Compound & System & Method & Result \\
\hline
aqueous [Fe(CH$_2$N$_4$)(OH)(H$_2$O)$_4$]²⁺ ion & octahedral, sextet, ligand bound by 1 ring N, protonated at ring N; ligand, in any protonation state: tetrazolate & B3LYP-D4/C-PCM with no outer waters & d(Fe–N_ring) 2.141 Å; Fe–OH bond length 1.825 Å; shortest bond distance between iron and an aqua ligand 2.091 Å; longest Fe–OH2 bond length 2.155 Å \\
aqueous [Fe(C$_6$H$_5$N$_3$)(H$_2$O)$_5$]²⁺ ion & octahedral, quintet, ligand bound by 1 ring N, protonated at ring N; ligand, in any protonation state: benzotriazole & B3LYP-D4/C-PCM with no outer waters & d(Fe–N_ring) 2.147 Å; shortest bond distance between iron and an aqua ligand 2.156 Å; longest Fe–OH2 bond length 2.175 Å \\
aqueous [Fe(C$_2$H$_4$N$_4$)(OH)(H$_2$O)$_4$]²⁺ ion & octahedral, sextet, ligand bound by 1 ring N, protonated at ring N; ligand, in any protonation state: 3-amino-1,2,4-triazole & B3LYP-D4/C-PCM with no outer waters & d(Fe–N_ring) 2.056 Å; Fe–OH bond length 1.844 Å; shortest bond distance between iron and an aqua ligand 2.118 Å; longest Fe–OH2 bond length 2.157 Å \\
Fe(C$_2$H$_3$N$_3$)(H$_2$O)$_5$³⁺ (aq) & octahedral, sextet, ligand bound by 1 ring N, protonated at ring N; ligand, in any protonation state: 1,2,4-triazole & B3LYP-D4/C-PCM with no outer waters & d(Fe–N_ring) 2.064 Å; shortest bond distance between iron and an aqua ligand 2.022 Å; longest Fe–OH2 bond length 2.063 Å \\
aqueous [Fe(C2H3N3)(OH)(H2O)4]²⁺ & octahedral, sextet, ligand bound by 1 ring N, protonated at ring N; ligand, in any protonation state: 1,2,4-triazole & B3LYP-D4/C-PCM with no outer waters & d(Fe–N_ring) 2.098 Å; Fe–OH bond length 1.832 Å; shortest bond distance between iron and an aqua ligand 2.089 Å; longest Fe–OH2 bond length 2.169 Å \\